Computed values

We ran harmonic transition-state theory on RPBE//rev-vdW-DF2 on the reaction TiI4* + Si* → TiI3* + SiI* on Si-terminated C54-TiSi2(111) precovered with 8.8 Si per nm² (lateral cell area: 1.36 nm²) (remark: may be too fast, as any rise to the separated fragments isn't counted) and found that its log10 of the site-normalized forward rate constant in s⁻¹ at unit coverages, 200 °C is 4.4, its log10 of the site-normalized forward rate constant in s⁻¹ at unit coverages, 300 °C is 5.8 and its log10 of the site-normalized forward rate constant in s⁻¹ at unit coverages, 400 °C is 6.7.

We ran harmonic transition-state theory on r²SCAN+rVV10//rev-vdW-DF2 on the reaction Si(CH3)2(OC(CF3)(CHC(CF3)(O)))* → Si(CH3)(OC(CF3)(CHC(CF3)(O)))* + CH3* on Ru(0001) (remark: the same calculation in rev-vdW-DF2 missed its lab check on barriers) and found that its log10 of the rate constant of the forward reaction in s⁻¹ at 200 °C is 10.8, its log10 of the rate constant of the forward reaction in s⁻¹ at 300 °C is 11.2, its log10 of the rate constant of the forward reaction in s⁻¹ at 400 °C is 11.4 and its common logarithm of the rate constant of the back reaction in s⁻¹ per site, at 300 °C and unit coverages is 5.4.

When the reaction H2* + O* → OH* + H* on Mo(110) precovered with 10.7 O per nm² (1.12 nm² cell) is calculated with harmonic transition-state theory on RPBE//rev-vdW-DF2 (remark: the layer has a lower arrangement that the search missed; the layer rearranges into a higher form than its reference, and a lower one may exist), the log10 of the site-normalized forward rate constant in s⁻¹ at unit coverages, 200 °C is -2.8, the log10 of the site-normalized forward rate constant in s⁻¹ at unit coverages, 300 °C is -0.1 and the log10 of the site-normalized forward rate constant in s⁻¹ at unit coverages, 400 °C is 1.8.

When Ir(CH₂CHCH₂)(CO)* → Ir(CO)* + CH₂CHCH₂* on Ir(111) is calculated with harmonic transition-state theory on optB88-vdW//rev-vdW-DF2 (remark: the same calculation in rev-vdW-DF2 missed its lab check on barriers), the log10 of the rate constant of the forward reaction in s⁻¹ at 200 °C is 6.1, the log10 of the rate constant of the forward reaction in s⁻¹ at 300 °C is 7.2, the log10 of the rate constant of the forward reaction in s⁻¹ at 400 °C is 7.9 and the common logarithm of the rate constant of the back reaction in s⁻¹ per site, at 300 °C and unit coverages is 9.0.

We ran harmonic transition-state theory on RPBE//rev-vdW-DF2 on the elementary step SiHCl* → SiCl* + H* on the Ru/Si-terminated (110) surface of RuSi in the CsCl structure type and found that its log10 of the rate constant of the forward reaction in s⁻¹ at 200 °C is 10.0, its log10 of the rate constant of the forward reaction in s⁻¹ at 300 °C is 10.6, its log10 of the rate constant of the forward reaction in s⁻¹ at 400 °C is 11.0 and its common logarithm of the rate constant of the back reaction in s⁻¹ per site, at 300 °C and unit coverages is 10.2.

We ran harmonic transition-state theory on rev-vdW-DF2 on the reaction CCN* → CN* + C* on Al/Sc-terminated Al3Sc(111) (remark: this method missed its lab check on barriers) and found that its log10 of the rate constant of the forward reaction in s⁻¹ at 200 °C is -2.7, its log10 of the rate constant of the forward reaction in s⁻¹ at 300 °C is 0.1 and its log10 of the rate constant of the forward reaction in s⁻¹ at 400 °C is 2.0.

When Ti(NH₂)Br₃(ad) → Ti(HBr)(NH)Br₂(ad) on TiN(100) (N/Ti-terminated) is calculated with harmonic transition-state theory on optB88-vdW//rev-vdW-DF2 (remark: the same calculation in rev-vdW-DF2 missed its lab check on barriers), the log10 of the rate constant of the forward reaction in s⁻¹ at 200 °C is -14.3, the log10 of the rate constant of the forward reaction in s⁻¹ at 300 °C is -9.2, the log10 of the rate constant of the forward reaction in s⁻¹ at 400 °C is -5.6 and the log10(k_−1/s⁻¹), reverse step, T = 300 °C is 9.4.

When the reaction Rh(Cp)* → Rh* + (Cp)* on Rh(111) is calculated with harmonic transition-state theory on optB88-vdW//rev-vdW-DF2 (remark: the same calculation in rev-vdW-DF2 missed its lab check on barriers; DFT didn't follow the whole path), the log10 of the rate constant of the forward reaction in s⁻¹ at 200 °C is 4.1, the log10 of the rate constant of the forward reaction in s⁻¹ at 300 °C is 5.4, the log10 of the rate constant of the forward reaction in s⁻¹ at 400 °C is 6.3 and the common logarithm of the rate constant of the back reaction in s⁻¹ per site, at 300 °C and unit coverages is 7.4.

We ran harmonic transition-state theory on rev-vdW-DF2 on the reaction Ni(CO)2* → Ni(CO)* + CO* on Al/Ni-terminated NiAl(110) (remark: this method missed its lab check on barriers) and found that its log10 of the rate constant of the forward reaction in s⁻¹ at 200 °C is 7.2, its log10 of the rate constant of the forward reaction in s⁻¹ at 300 °C is 8.2, its log10 of the rate constant of the forward reaction in s⁻¹ at 400 °C is 8.9 and its common logarithm of the rate constant of the back reaction in s⁻¹ per site, at 300 °C and unit coverages is 11.1.

We ran harmonic transition-state theory on rev-vdW-DF2 on the reaction SiCl3I* → SiCl3* + I* on Si-terminated tetragonal MoSi2(112) (remark: this method missed its lab check on barriers) and found that its log10 of the rate constant of the forward reaction in s⁻¹ at 200 °C is 8.5, its log10 of the rate constant of the forward reaction in s⁻¹ at 300 °C is 9.2, its log10 of the rate constant of the forward reaction in s⁻¹ at 400 °C is 9.7, its common logarithm of the rate constant of the back reaction in s⁻¹ per site, at 300 °C and unit coverages is -4.7 and its log10 of the fraction of gas-phase collisions with the surface that lead to reaction at 300 °C is -3.3.

We ran harmonic transition-state theory on optB88-vdW//rev-vdW-DF2 on H elimination from adsorbed cyclo[C(CH₂CH₃)(SiH₂)CHCHCHCH] to adsorbed cyclo[C(CH₂CH₃)(SiH)CHCHCHCH] plus adsorbed H on the Si-terminated CoSi₂(111) surface (remark: the same calculation in rev-vdW-DF2 missed its lab check on barriers) and found that its log10 of the rate constant of the forward reaction in s⁻¹ at 200 °C is 13.0, its log10 of the rate constant of the forward reaction in s⁻¹ at 300 °C is 13.1, its log10 of the rate constant of the forward reaction in s⁻¹ at 400 °C is 13.1 and its common logarithm of the rate constant of the back reaction in s⁻¹ per site, at 300 °C and unit coverages is 7.6.

We ran harmonic transition-state theory on r²SCAN+rVV10//rev-vdW-DF2 on the reaction AlH(CH2CHCH2)* → Al(CH2CHCH2)* + H* on Al/Rh-terminated RhAl(110) (remark: the same calculation in rev-vdW-DF2 missed its lab check on barriers) and found that its log10 of the rate constant of the forward reaction in s⁻¹ at 200 °C is 12.9, its log10 of the rate constant of the forward reaction in s⁻¹ at 300 °C is 12.9, its log10 of the rate constant of the forward reaction in s⁻¹ at 400 °C is 12.9 and its common logarithm of the rate constant of the back reaction in s⁻¹ per site, at 300 °C and unit coverages is 12.4.